{"formula": "CrMnSc", "sg": "Amm2", "xc": "DFT-PBEsol", "bulk modulus [GPa]": 174}
{"formula": "Al2O5V", "sg": "C2/c", "xc": "r2SCAN+U", "bulk modulus [GPa]": 233}
{"formula": "Er5CuS4", "sg": "C2/m", "xc": "r2SCAN+rVV10", "bulk modulus [GPa]": 95}
{"formula": "CdBiAs", "sg": "R3m", "xc": "r2SCAN+rVV10", "bulk modulus [GPa]": 46}
{"formula": "CrLaSe3", "sg": "Pnma", "xc": "DFT-r2SCAN", "bulk modulus [GPa]": 75}
{"formula": "Pd6ZnZr", "sg": "P4/mmm", "xc": "DFT-r2SCAN", "bulk modulus [GPa]": 175}
{"formula": "BFeW", "sg": "Pnma", "xc": "DFT-r2SCAN", "bulk modulus [GPa]": 287}
{"formula": "Mg4ZnS5", "sg": "R3m", "xc": "DFT-r2SCAN", "bulk modulus [GPa]": 63}